| Formula | Space group | System | Theory | Average nearest-neighbor distance [angstrom] | Minimum distance from N to its nearest neighbors [angstrom] | Longest N bond length in the first coordination shell [angstrom] |
|---|---|---|---|---|---|---|
| Hf4TiN5 | I4/mmm | +1% biaxial strain in the (001) plane, other dimensions held | r2SCAN | 2.210 | 2.143 | 2.303 |